Relaxed structures from a DFT study of an O vacancy near the interface of Al2O3 on GaN(0001)

They can include metastable forms and reference structures, such as a clean host or a free molecule. Learned potentials proposed many of the starting structures, and made any amorphous part.

A reaction's end (Al52Ga75H5N75O78, charge +1), relaxed in r2SCAN:
285
Lattice="11.4785 0 0 -0.4415 11.47 0 -0.3313 -0.3754 23.6772" pbc="T T T"
N 7.855 5.517 0.034
N 0.785 10.087 0.022
N 8.729 2.465 0.103
N 2.52 4.018 0.058
N 10.942 4.79 0.125
N 6.526 0.18 0.232
N 0.325 1.695 0.178
N 4.753 6.296 0.153
N 1.675 7.067 0.244
N 3.916 9.359 0.162
N 10.023 7.839 0.285
N 6.947 8.563 0.289
N 9.133 10.891 0.25
Ga 5.145 1.499 0.669
Ga 2.148 2.205 0.692
Ga 7.347 3.745 0.673
Ga 4.301 4.478 0.74
Ga 2.535 10.632 0.73
Ga 8.291 0.739 0.847
Ga 10.464 3.011 0.771
Ga 1.217 5.245 0.797
Ga 9.571 6.008 0.814
Ga 6.547 6.727 0.831
Ga 3.466 7.581 0.822
Ga 0.331 8.359 0.827
Ga 10.951 11.343 0.777
Ga 8.707 9.108 0.931
Ga 5.637 9.864 0.879
N 5.176 1.451 2.657
N 2.104 2.208 2.661
N 10.492 2.976 2.717
N 7.388 3.736 2.669
N 4.298 4.501 2.7
N 1.22 5.267 2.736
N 2.533 10.623 2.692
N 10.942 11.378 2.722
N 8.279 0.695 2.772
N 9.603 6.021 2.757
N 6.521 6.784 2.763
N 3.43 7.569 2.752
N 0.343 8.332 2.76
N 8.721 9.1 2.834
N 5.632 9.867 2.792
Ga 3.423 0.94 3.336
Ga 5.63 3.224 3.33
Ga 6.499 0.202 3.38
Ga 0.346 1.7 3.352
Ga 8.717 2.489 3.371
Ga 2.541 3.98 3.356
Ga 10.935 4.751 3.388
Ga 7.837 5.495 3.381
Ga 4.746 6.275 3.374
Ga 1.663 7.047 3.392
Ga 10.055 7.804 3.406
Ga 6.947 8.575 3.421
Ga 3.852 9.362 3.387
Ga 0.785 10.117 3.392
Ga 9.174 10.898 3.411
N 6.51 0.186 5.323
N 3.416 0.935 5.295
N 0.339 1.691 5.309
N 8.73 2.471 5.325
N 5.635 3.226 5.289
N 2.534 3.983 5.314
N 10.935 4.748 5.338
N 7.841 5.514 5.324
N 4.748 6.289 5.319
N 1.655 7.042 5.337
N 10.055 7.806 5.349
N 3.856 9.356 5.33
N 0.775 10.105 5.335
N 6.957 8.588 5.357
N 9.176 10.885 5.352
Ga 5.176 1.45 5.949
Ga 4.307 4.497 5.93
Ga 11.384 -0.085 5.991
Ga 8.28 0.684 5.971
Ga 2.095 2.199 5.968
Ga 10.501 2.961 5.976
Ga 7.396 3.734 5.96
Ga 1.217 5.259 5.985
Ga 9.605 6.02 5.973
Ga 6.521 6.795 5.959
Ga 3.421 7.566 5.958
Ga 0.339 8.321 5.988
Ga 8.737 9.093 5.981
Ga 5.625 9.873 5.966
Ga 2.533 10.63 5.974
N -0.083 -0.102 7.944
N 8.285 0.668 7.921
N 5.167 1.449 7.895
N 2.089 2.194 7.93
N 10.51 2.947 7.936
N 7.404 3.733 7.91
N 4.309 4.506 7.873
N 9.599 6.015 7.921
N 6.532 6.811 7.902
N 3.418 7.569 7.903
N 0.34 8.308 7.94
N 8.755 9.089 7.929
N 5.624 9.882 7.912
N 2.523 10.624 7.92
N 1.21 5.256 7.955
Ga 8.731 2.449 8.546
Ga 5.626 3.227 8.514
Ga 2.564 3.974 8.534
Ga 4.759 6.296 8.49
Ga 6.968 8.615 8.521
Ga 3.854 9.36 8.538
Ga 6.503 0.205 8.56
Ga 3.417 0.925 8.576
Ga 0.338 1.662 8.619
Ga 10.899 4.741 8.575
Ga 7.833 5.523 8.56
Ga 1.669 7.051 8.574
Ga 10.057 7.785 8.581
Ga 0.78 10.079 8.61
Ga 9.186 10.878 8.581
N 5.623 3.243 10.448
N 4.77 6.316 10.415
N 6.478 0.258 10.511
N 3.396 0.913 10.532
N 8.737 2.45 10.485
N 2.597 3.969 10.494
N 7.804 5.528 10.525
N 10.06 7.749 10.534
N 6.976 8.665 10.457
N 3.846 9.37 10.478
N 9.21 10.885 10.529
N 0.334 1.624 10.614
N 10.873 4.735 10.552
N 1.692 7.021 10.561
N 0.79 10.011 10.574
Ga 1.22 5.206 10.997
Ga 10.475 2.92 11.141
Ga 7.389 3.712 11.054
Ga 4.369 4.553 11.066
Ga 6.499 6.866 11.068
Ga 3.482 7.586 11.083
Ga 8.766 9.108 11.084
Ga 5.62 9.931 11.06
Ga 8.274 0.668 11.183
Ga 5.126 1.515 11.18
Ga 2.113 2.2 11.163
Ga 0.33 8.228 11.242
Ga 2.527 10.6 11.2
Ga 9.534 6.012 11.256
Ga -0.516 11.262 11.3
H 8.31 0.618 12.718
O 1.11 5.007 12.833
O 6.558 7.375 12.844
O 7.323 3.342 12.88
O 4.79 4.776 12.913
O 3.884 7.518 12.893
O 9.067 8.958 12.918
O 5.309 10.042 12.874
O 4.735 1.934 12.984
O 1.856 2.42 12.998
O 10.422 2.983 13.088
O 9.041 6.124 13.122
O 0.212 7.831 13.147
O -0.255 10.691 13.104
O 2.536 10.813 13.078
Al 8.14 7.657 13.631
Al 5.626 3.304 13.752
Al 0.565 3.542 13.768
Al 5.271 8.439 13.778
Al 8.751 2.884 13.889
Al 4.043 6.066 13.901
Al 0.854 6.368 13.919
Al 4.133 10.972 13.954
Al 10.57 9.18 14.061
Al 1.137 11.068 14.309
Al 2.941 2.349 14.422
O 2.443 6.18 14.744
O 8.692 1.315 14.77
O 6.955 8.618 14.828
O -0.261 5.265 14.854
Al 9.37 5.724 14.887
O 5.598 0.47 15.022
O 4.157 3.585 14.99
O 4.241 9.459 14.963
O 5.035 6.855 15.116
O 9.609 7.629 15.103
O 0.491 0.733 15.217
O 3.149 0.698 15.167
O 6.683 2.964 15.23
O 9 4.013 15.179
O 0.714 9.536 15.228
O 9.462 10.255 15.214
O 1.442 3.101 15.303
Al 10.208 0.509 15.372
Al 7.072 1.168 15.608
O 7.548 5.919 15.614
Al 7.973 9.644 15.89
Al 6.513 7.268 16.024
Al 7.482 4.209 16.276
Al 4.556 0.868 16.501
Al 2.485 6.513 16.476
Al 0.693 2.022 16.616
Al 4.043 9.25 16.645
O 7.251 11.05 16.582
Al 4.344 3.962 16.713
Al -0.111 5.175 16.651
O 10.38 1.547 16.791
O 0.767 6.689 16.821
O 2.681 8.206 16.869
Al 0.94 8.904 16.871
O 9.747 5.849 16.975
Al 9.578 7.621 17.017
O 7.916 8.272 17.067
O 6.198 1.449 17.226
O 3.834 2.367 17.28
O 5.926 4.544 17.343
O 5.423 8.185 17.335
O 3.223 5.217 17.415
O 10.71 8.904 17.439
O 0.139 3.655 17.485
O 4.008 10.796 17.487
H 6.195 8.69 17.673
O 8.512 3.834 17.777
Al 9.548 2.456 18.012
Al 7.163 0.344 18.103
O 1.531 1.41 18.127
O 1.531 9.802 18.435
O 8.531 1.167 18.725
Al 9.064 5.37 18.701
Al 3.277 2.317 18.958
O 9.661 7.231 19.026
Al 10.235 9.296 19.127
Al 1.522 -0.054 19.162
Al 5.893 4.659 19.165
O 5.926 10.809 19.298
O -0.658 11.017 19.282
Al 0.326 3.501 19.362
O 2.152 3.694 19.38
O 10.711 4.981 19.431
Al 2.945 5.343 19.364
O 4.683 6.065 19.424
O 1.66 6.647 19.438
O 8.631 10.06 19.415
Al 4.118 10.688 19.391
O 10.576 2.224 19.468
Al 5.177 7.758 19.514
O 3.754 8.845 19.473
O 3.391 0.603 19.604
Al 1.938 8.451 19.64
Al 9.868 0.519 19.688
O 4.8 3.307 19.654
O 7.523 5.249 19.698
Al -0.214 6.679 19.835
Al 7.039 9.51 19.836
O 0.102 8.505 20.089
O 1.573 -0.3 21.109
O 6.721 2.089 21.321
O 0.524 3.647 21.301
O 3.048 5.173 21.295
O 3.985 10.657 21.346
O 9.301 0.635 21.403
O 3.399 2.301 21.537
Al 5.23 2.943 21.536
O 5.806 4.772 21.535
O 2.044 8.635 21.468
O 8.944 3.868 21.57
O 10.739 6.317 21.559
O 4.932 7.665 21.606
O 7.198 9.683 21.623
Al 3.143 0.474 21.664
Al 7.588 5.14 21.651
O 7.957 6.972 21.698
O 10.007 9.262 21.734
Al 2.228 3.663 21.839
Al 0.466 9.584 21.757
Al 8.327 2.14 21.897
Al 10.593 4.517 21.926
Al 4.491 5.881 21.985
Al 3.656 9.043 21.994
Al 9.604 7.539 22.138
Al 8.729 10.468 22.098
Al 6.657 8.096 22.153
H -0.03 1.305 22.834
H 6.213 -0.234 22.888
H 1.35 6.719 22.901
N 3.078 0.518 23.638
N 5.253 2.878 23.638

A reaction's end (Al52Ga75H5N75O78, charge +1), relaxed in r2SCAN:
285
Lattice="11.4785 0 0 -0.4415 11.47 0 -0.3313 -0.3754 23.6772" pbc="T T T"
N 7.866 5.517 0.035
N 0.794 10.089 0.046
N 8.732 2.462 0.114
N 2.524 4.016 0.062
N 6.528 0.176 0.227
N 0.328 1.692 0.187
N 10.95 4.778 0.157
N 4.757 6.287 0.156
N 3.908 9.362 0.156
N 9.137 10.889 0.243
N 1.681 7.064 0.258
N 10.034 7.835 0.329
N 6.967 8.562 0.267
Ga 5.149 1.495 0.669
Ga 2.152 2.204 0.697
Ga 7.349 3.744 0.679
Ga 4.307 4.48 0.74
Ga 2.548 10.632 0.741
Ga 8.291 0.731 0.845
Ga 10.467 3 0.79
Ga 1.23 5.242 0.814
Ga 9.576 6 0.835
Ga 6.548 6.734 0.821
Ga 3.479 7.58 0.819
Ga 10.95 11.342 0.786
Ga 0.348 8.36 0.852
Ga 8.704 9.111 0.936
Ga 5.639 9.852 0.86
N 5.178 1.448 2.657
N 2.105 2.206 2.666
N 10.493 2.971 2.731
N 7.389 3.735 2.672
N 4.3 4.497 2.703
N 1.223 5.265 2.749
N 2.536 10.624 2.702
N 10.941 11.376 2.729
N 8.279 0.692 2.771
N 9.604 6.016 2.772
N 6.524 6.784 2.759
N 3.433 7.568 2.753
N 0.349 8.331 2.777
N 8.722 9.1 2.84
N 5.634 9.863 2.781
Ga 3.425 0.94 3.34
Ga 5.63 3.22 3.331
Ga 6.499 0.195 3.376
Ga 0.349 1.696 3.36
Ga 8.715 2.484 3.375
Ga 2.545 3.976 3.363
Ga 10.938 4.747 3.397
Ga 7.834 5.495 3.384
Ga 4.749 6.273 3.371
Ga 1.669 7.045 3.4
Ga 10.055 7.804 3.411
Ga 6.946 8.574 3.42
Ga 3.856 9.36 3.386
Ga 0.788 10.118 3.4
Ga 9.173 10.897 3.417
N 6.508 0.183 5.321
N 3.415 0.933 5.299
N 0.338 1.689 5.316
N 8.726 2.467 5.329
N 5.632 3.222 5.29
N 2.532 3.979 5.319
N 10.933 4.745 5.345
N 7.837 5.512 5.327
N 4.746 6.287 5.318
N 1.655 7.04 5.343
N 3.855 9.354 5.33
N 0.773 10.105 5.342
N 10.052 7.805 5.353
N 6.953 8.588 5.356
N 9.173 10.885 5.357
Ga 4.306 4.494 5.931
Ga 11.381 -0.087 5.995
Ga 8.274 0.681 5.974
Ga 5.175 1.447 5.951
Ga 2.095 2.196 5.974
Ga 10.497 2.958 5.978
Ga 7.392 3.731 5.961
Ga 1.216 5.256 5.987
Ga 9.601 6.019 5.974
Ga 6.517 6.794 5.957
Ga 3.42 7.564 5.958
Ga 0.337 8.32 5.99
Ga 8.733 9.092 5.981
Ga 5.622 9.872 5.968
Ga 2.532 10.627 5.976
N -0.089 -0.105 7.947
N 8.275 0.666 7.926
N 5.162 1.445 7.898
N 2.084 2.191 7.936
N 10.503 2.945 7.937
N 7.396 3.73 7.91
N 4.305 4.503 7.874
N 9.593 6.013 7.921
N 6.525 6.813 7.899
N 3.412 7.568 7.903
N 0.336 8.307 7.941
N 8.748 9.089 7.928
N 5.617 9.884 7.914
N 2.518 10.621 7.923
N 1.204 5.253 7.955
Ga 8.724 2.447 8.546
Ga 5.618 3.223 8.516
Ga 2.559 3.974 8.533
Ga 4.753 6.296 8.487
Ga 6.96 8.617 8.519
Ga 3.849 9.358 8.542
Ga 6.494 0.203 8.572
Ga 3.413 0.919 8.578
Ga 0.33 1.66 8.617
Ga 10.894 4.74 8.572
Ga 7.823 5.522 8.551
Ga 1.664 7.047 8.574
Ga 10.051 7.786 8.575
Ga 0.776 10.077 8.613
Ga 9.18 10.878 8.58
N 4.76 6.315 10.409
N 6.465 0.257 10.529
N 3.389 0.904 10.536
N 8.727 2.45 10.485
N 5.612 3.237 10.451
N 2.587 3.968 10.493
N 10.863 4.735 10.549
N 7.788 5.526 10.512
N 10.051 7.753 10.526
N 6.966 8.669 10.452
N 3.838 9.367 10.48
N 9.2 10.888 10.528
N 0.322 1.623 10.61
N 1.683 7.015 10.56
N 0.783 10.01 10.577
Ga 7.378 3.712 11.049
Ga 1.21 5.203 11.003
Ga 2.104 2.194 11.143
Ga 10.464 2.921 11.137
Ga 4.361 4.553 11.06
Ga 6.488 6.867 11.059
Ga 3.472 7.583 11.084
Ga 8.756 9.11 11.074
Ga 5.609 9.926 11.077
Ga 8.266 0.669 11.188
Ga 5.108 1.517 11.195
Ga 9.518 6.016 11.228
Ga 0.323 8.223 11.237
Ga 2.521 10.591 11.212
Ga -0.525 11.26 11.298
H 8.317 0.624 12.723
O 1.094 4.99 12.842
O 6.537 7.389 12.827
O 7.316 3.337 12.876
O 4.794 4.784 12.897
O 3.859 7.515 12.891
O 9.049 8.972 12.909
O 5.288 10.026 12.889
O 4.679 1.982 12.999
O 1.857 2.389 12.977
O 10.42 2.982 13.09
O 8.993 6.136 13.078
O 0.207 7.823 13.137
O -0.267 10.689 13.105
O 2.528 10.788 13.094
Al 8.097 7.684 13.623
Al 0.588 3.496 13.745
Al 5.623 3.33 13.754
Al 5.256 8.415 13.8
Al 8.746 2.885 13.887
Al 4.044 6.061 13.893
Al 0.856 6.365 13.921
Al 10.556 9.184 14.039
Al 4.12 10.931 13.992
Al 1.129 11.052 14.322
Al 2.998 2.328 14.367
O 2.447 6.172 14.74
O 8.69 1.329 14.776
Al 9.358 5.723 14.792
O 6.941 8.632 14.833
O -0.292 5.316 14.871
O 5.593 0.484 15.013
O 4.163 3.604 14.987
O 9.615 7.613 15.024
O 4.251 9.441 15
O 5.067 6.845 15.069
O 0.484 0.725 15.213
O 3.149 0.683 15.165
O 6.684 2.99 15.228
O 8.983 4.045 15.16
O 0.662 9.517 15.241
O 9.436 10.24 15.237
O 1.462 3.089 15.275
Al 10.201 0.5 15.374
Al 7.059 1.195 15.613
O 7.572 5.981 15.669
Al 7.904 9.689 15.904
Al 6.473 7.328 16.114
Al 7.472 4.251 16.268
Al 4.545 0.855 16.508
Al 2.524 6.526 16.467
Al 0.708 2.038 16.594
O 7.25 11.118 16.584
Al 4.35 3.964 16.714
Al -0.119 5.224 16.664
Al 4.106 9.196 16.697
O 10.394 1.551 16.782
O 0.798 6.718 16.801
Al 9.52 7.659 16.819
O 2.67 8.223 16.867
Al 0.934 8.829 16.862
O 9.78 5.94 17.102
O 7.935 8.324 17.062
O 6.178 1.476 17.228
O 3.829 2.37 17.276
O 5.934 4.543 17.354
O 3.236 5.225 17.419
O 5.342 8.064 17.352
O 0.146 3.684 17.463
O 10.69 8.771 17.488
O 4.019 10.786 17.496
O 8.535 3.829 17.741
Al 9.552 2.445 17.991
Al 7.14 0.374 18.111
O 1.534 1.441 18.122
O 1.481 9.794 18.434
O 8.533 1.172 18.727
Al 9.069 5.291 18.706
Al 3.285 2.326 18.956
Al 1.558 -0.03 19.148
Al 5.229 7.787 19.135
Al 10.303 9.409 19.093
Al 5.888 4.666 19.18
Al 0.349 3.512 19.341
O 9.426 7.123 19.291
O 5.938 10.835 19.316
O -0.638 11.092 19.25
O 2.166 3.708 19.379
O 10.753 5.015 19.421
Al 2.98 5.352 19.373
O 4.709 6.086 19.431
O 8.675 10.05 19.438
Al 4.132 10.681 19.396
O 10.567 2.264 19.459
O 1.677 6.643 19.464
O 3.764 8.843 19.462
O 3.384 0.599 19.593
Al 1.952 8.455 19.624
Al 9.873 0.561 19.702
O 4.8 3.31 19.661
O 7.54 5.192 19.712
Al 7.042 9.5 19.784
Al -0.15 6.646 19.934
H 8.676 7.273 19.896
O 0.056 8.461 20.044
O 1.563 -0.291 21.113
O 6.734 2.109 21.325
O 0.536 3.649 21.301
O 3.067 5.173 21.3
O 3.974 10.655 21.344
O 9.318 0.641 21.412
O 2.024 8.65 21.45
O 3.405 2.297 21.539
Al 5.235 2.951 21.546
O 5.814 4.778 21.541
O 8.969 3.863 21.585
O 10.775 6.3 21.625
O 7.214 9.678 21.591
Al 3.144 0.471 21.672
Al 7.596 5.121 21.671
O 7.999 6.975 21.68
O 4.924 7.678 21.698
Al 2.243 3.667 21.841
O 10.043 9.256 21.766
Al 0.48 9.605 21.796
Al 8.336 2.139 21.913
Al 10.613 4.492 21.972
Al 4.507 5.918 21.971
Al 3.668 9.019 21.971
Al 6.643 8.099 22.111
Al 8.735 10.456 22.086
Al 9.64 7.538 22.201
H -0.03 1.304 22.843
H 6.215 -0.236 22.883
H 1.35 6.713 22.916
N 3.08 0.519 23.644
N 5.258 2.876 23.641

A reaction's end (Al52Ga75H5N75O78, charge +1), relaxed in r2SCAN:
285
Lattice="11.4785 0 0 -0.4415 11.47 0 -0.3313 -0.3754 23.6772" pbc="T T T"
N 7.886 5.534 0.01
N 0.816 10.088 0.017
N 8.754 2.474 0.1
N 2.547 4.015 0.064
N 10.969 4.791 0.115
N 4.781 6.302 0.111
N 6.545 0.199 0.244
N 0.351 1.695 0.17
N 1.703 7.067 0.234
N 6.989 8.59 0.199
N 3.946 9.368 0.154
N 9.152 10.89 0.21
N 10.056 7.837 0.275
Ga 5.17 1.511 0.678
Ga 2.176 2.199 0.685
Ga 7.374 3.761 0.663
Ga 4.331 4.498 0.725
Ga 2.569 10.633 0.723
Ga 8.319 0.742 0.832
Ga 10.491 3.014 0.764
Ga 1.242 5.247 0.792
Ga 9.6 6.013 0.803
Ga 6.573 6.761 0.778
Ga 3.499 7.583 0.797
Ga 0.36 8.359 0.821
Ga 10.968 11.341 0.757
Ga 8.729 9.109 0.898
Ga 5.675 9.866 0.852
N 5.194 1.46 2.66
N 2.122 2.21 2.655
N 10.511 2.981 2.711
N 7.406 3.746 2.658
N 4.318 4.51 2.688
N 1.236 5.272 2.731
N 9.621 6.025 2.747
N 6.54 6.799 2.725
N 3.449 7.574 2.734
N 2.553 10.629 2.686
N 10.957 11.381 2.706
N 8.301 0.701 2.76
N 0.363 8.337 2.753
N 8.739 9.105 2.809
N 5.655 9.87 2.772
Ga 3.44 0.945 3.333
Ga 0.362 1.702 3.343
Ga 5.648 3.235 3.324
Ga 2.56 3.985 3.345
Ga 6.519 0.205 3.366
Ga 8.734 2.495 3.361
Ga 10.951 4.757 3.382
Ga 7.851 5.51 3.361
Ga 4.769 6.286 3.355
Ga 1.683 7.052 3.382
Ga 10.071 7.811 3.391
Ga 6.968 8.581 3.405
Ga 3.873 9.365 3.37
Ga 0.802 10.123 3.382
Ga 9.191 10.9 3.399
N 6.521 0.19 5.313
N 3.425 0.941 5.291
N 0.347 1.697 5.303
N 8.739 2.477 5.318
N 5.645 3.233 5.285
N 2.542 3.988 5.306
N 10.941 4.754 5.334
N 7.849 5.523 5.31
N 4.76 6.296 5.306
N 1.664 7.048 5.33
N 10.062 7.812 5.338
N 6.968 8.593 5.344
N 3.866 9.361 5.318
N 0.783 10.112 5.329
N 9.185 10.889 5.343
Ga 5.186 1.455 5.941
Ga 4.315 4.504 5.921
Ga 3.43 7.572 5.947
Ga 11.392 -0.078 5.987
Ga 8.289 0.69 5.963
Ga 2.103 2.205 5.962
Ga 10.508 2.967 5.973
Ga 7.406 3.744 5.952
Ga 1.224 5.264 5.977
Ga 9.611 6.028 5.967
Ga 6.531 6.801 5.95
Ga 0.345 8.328 5.979
Ga 8.746 9.098 5.974
Ga 5.635 9.877 5.955
Ga 2.543 10.635 5.965
N -0.082 -0.093 7.944
N 8.286 0.674 7.916
N 5.169 1.451 7.89
N 2.088 2.2 7.925
N 10.509 2.954 7.938
N 7.406 3.743 7.905
N 4.306 4.51 7.867
N 1.205 5.26 7.95
N 9.596 6.024 7.92
N 6.534 6.816 7.896
N 3.416 7.574 7.896
N 0.335 8.316 7.934
N 8.756 9.094 7.925
N 5.626 9.884 7.903
N 2.525 10.631 7.915
Ga 8.728 2.455 8.544
Ga 5.627 3.231 8.504
Ga 2.559 3.979 8.53
Ga 4.76 6.301 8.479
Ga 6.969 8.619 8.517
Ga 3.856 9.367 8.53
Ga 6.504 0.205 8.555
Ga 3.416 0.933 8.575
Ga 0.341 1.672 8.62
Ga 10.893 4.751 8.577
Ga 7.832 5.531 8.564
Ga 1.661 7.056 8.562
Ga 10.054 7.792 8.586
Ga 0.783 10.085 8.604
Ga 9.185 10.883 8.576
N 5.617 3.245 10.435
N 4.763 6.319 10.405
N 6.475 0.248 10.507
N 3.388 0.926 10.534
N 8.723 2.456 10.487
N 2.578 3.975 10.493
N 7.793 5.537 10.538
N 1.667 7.027 10.548
N 10.047 7.758 10.548
N 6.972 8.666 10.454
N 3.839 9.374 10.473
N 9.202 10.888 10.527
N 0.331 1.639 10.623
N 10.852 4.748 10.56
N 0.789 10.02 10.571
Ga 4.357 4.551 11.045
Ga 1.203 5.214 10.996
Ga 10.459 2.93 11.141
Ga 7.373 3.718 11.062
Ga 6.485 6.875 11.072
Ga 3.457 7.583 11.051
Ga 8.754 9.115 11.098
Ga 5.614 9.925 11.062
Ga 8.266 0.671 11.181
Ga 5.132 1.513 11.175
Ga 2.11 2.211 11.19
Ga 0.319 8.241 11.244
Ga 2.526 10.611 11.198
Ga 9.512 6.027 11.286
Ga -0.523 11.274 11.284
H 8.306 0.623 12.718
O 1.086 5.026 12.836
O 6.522 7.408 12.849
O 7.296 3.37 12.895
O 4.721 4.739 12.894
O 3.793 7.477 12.865
O 9.029 8.969 12.943
O 5.296 9.992 12.882
O 4.791 1.887 12.975
O 1.841 2.448 13.037
O 10.387 3.004 13.091
O -0.264 10.706 13.082
O 2.542 10.837 13.083
O 8.991 6.157 13.172
O 0.172 7.854 13.168
Al 8.086 7.682 13.669
Al 5.59 3.288 13.754
Al 0.516 3.569 13.779
Al 5.179 8.369 13.762
Al 8.72 2.907 13.892
Al 3.916 6.006 13.864
Al 0.79 6.376 13.93
Al 4.146 10.935 13.954
Al 10.555 9.219 14.052
Al 1.128 11.129 14.282
Al 2.852 2.385 14.517
O 8.656 1.343 14.774
O -0.328 5.255 14.838
O 2.361 6.185 14.773
Al 9.308 5.756 14.949
O 4.105 3.606 14.995
O 4.968 6.799 14.999
O 6.956 8.538 14.953
O 4.213 9.411 14.966
O 5.563 0.443 15.052
O 3.079 0.729 15.212
O 0.435 0.788 15.153
O 8.935 4.034 15.191
O 9.573 7.651 15.187
O 0.709 9.63 15.228
O 9.449 10.256 15.199
O 6.619 2.958 15.265
Al 10.159 0.51 15.352
O 1.362 3.144 15.355
Al 7.039 1.162 15.636
O 7.491 5.942 15.745
Al 7.981 9.634 15.918
Al 6.307 7.19 16.036
Al 7.448 4.192 16.323
Al 4.527 0.827 16.528
Al 2.393 6.479 16.522
Al 0.645 1.96 16.631
Al -0.175 5.044 16.632
O 7.28 11.071 16.572
Al 4.343 3.956 16.727
Al 4.057 9.142 16.662
O 10.353 1.415 16.841
O 2.57 8.206 16.848
Al 0.996 9.135 16.888
O 9.711 5.821 16.975
O 0.73 6.457 16.962
Al 9.668 7.616 17.077
O 6.175 1.395 17.275
O 3.838 2.359 17.29
O 5.316 8.004 17.313
O 8.058 8.493 17.315
O 5.916 4.521 17.384
O 3.25 5.225 17.422
O -0.017 3.531 17.504
O 10.812 8.907 17.47
O 4.013 10.729 17.468
O 8.511 3.784 17.792
Al 9.591 2.435 18.024
Al 7.184 0.303 18.128
O 1.524 1.378 18.115
O 1.579 9.858 18.481
Al 9.085 5.326 18.697
O 8.543 1.136 18.756
Al 7.329 9.001 18.946
Al 3.354 2.319 18.994
O 9.713 7.212 19.009
Al 5.199 7.699 19.137
Al 1.566 -0.023 19.21
Al 5.913 4.644 19.21
Al 10.331 9.316 19.16
O 6.051 10.558 19.207
O 2.164 3.673 19.341
O -0.62 11.028 19.332
Al 0.34 3.465 19.38
O 10.736 4.954 19.435
Al 2.956 5.326 19.364
O 3.795 8.797 19.418
Al 4.192 10.62 19.351
O 10.584 2.201 19.514
O 4.688 6.027 19.456
O 1.702 6.641 19.468
O 8.694 9.962 19.507
O 3.462 0.588 19.59
Al 1.991 8.441 19.64
Al 9.893 0.52 19.709
O 4.84 3.275 19.675
O 7.56 5.238 19.699
Al -0.163 6.654 19.811
O 0.155 8.493 20.106
H 6.659 10.294 20.864
O 1.628 -0.289 21.122
O 6.737 2.045 21.33
O 0.557 3.632 21.303
O 3.076 5.142 21.29
O 4.064 10.637 21.311
O 9.322 0.64 21.408
O 3.423 2.29 21.527
O 5.847 4.765 21.51
O 10.77 6.309 21.542
O 2.1 8.655 21.459
Al 5.263 2.935 21.555
O 8.965 3.87 21.566
Al 7.623 5.165 21.642
O 4.959 7.685 21.618
O 7.076 9.852 21.649
Al 3.212 0.46 21.654
O 7.993 7.018 21.659
O 10.031 9.255 21.735
Al 0.521 9.584 21.762
Al 8.349 2.144 21.896
Al 2.257 3.652 21.856
Al 10.621 4.512 21.914
Al 4.528 5.909 21.92
Al 6.657 8.136 22.026
Al 3.722 9.024 21.98
Al 8.753 10.467 22.047
Al 9.644 7.535 22.129
H -0.003 1.312 22.825
H 6.226 -0.202 22.902
H 1.371 6.713 22.891
N 3.118 0.518 23.63
N 5.279 2.887 23.632
